{"formula": "zinc blende indium phosphide", "xc": "DFT (r2SCAN)", "net magnetic moment [μB/atom]": 0.0}
{"formula": "spinel Lu2MnSe4", "xc": "DFT (r2SCAN)", "bulk modulus [GPa]": 60}
{"formula": "tetragonal CoHf2N2", "sg": "#139", "xc": "DFT (r2SCAN)", "density [g/cm³]": 12.69, "energy above competing phases [meV/atom]": -22, "states at Fermi level [per eV per atom]": 0.18}
{"formula": "(2 1 0) ε-iron monosilicide surface", "sg": "#198", "xc": "DFT (r2SCAN)", "surface energy [J/m2]": 2.3}
{"formula": "rhombohedral ScAsO3", "sg": "#160", "xc": "hybrid DFT (HSE06)", "volume [Å³/atom]": 15}
{"formula": "tetragonal BiCu3Se4", "sg": "#121", "xc": "DFT (r2SCAN)", "formation energy [eV/atom]": -0.2}
{"formula": "ZnAl2GeN4", "sg": "Pmn21", "xc": "DFT (r2SCAN)", "bulk modulus [GPa]": 199}
{"formula": "orthorhombic Sc3P2", "sg": "#62", "xc": "DFT (r2SCAN)", "bulk modulus [GPa]": 100}
{"formula": "SrAlSi5O2N7", "sg": "P1", "xc": "DFT (r2SCAN)", "net magnetic moment [μB/atom]": 0.0}
{"formula": "α-titanium aluminum carbide 312", "case": "temperature: 300, doping: 20", "xc": "DFT (r2SCAN)", "conductivity mass with 10²⁰ electrons per cm³ at 300 K [mₑ]": 2.29, "conductivity mass with 10²⁰ holes per cm³ at 300 K [mₑ]": 1.78, "complexity factor with 10²⁰ holes per cm³ at 300 K": 1.5, "two-signed Seebeck coefficient at 300 K [μV/K]": 8}
{"formula": "Ca3Al2Ge2", "sg": "Immm", "xc": "DFT (r2SCAN)", "density [g/cm³]": 3.06, "energy above competing phases [meV/atom]": -12, "cohesive energy [eV/atom]": 3.64, "states at Fermi level [per eV per atom]": 0.24}
{"formula": "(1 0 1) monoclinic Ti2Sn3O10 surface", "sg": "#4", "xc": "DFT (r2SCAN)", "surface energy [J/m2]": 1.4}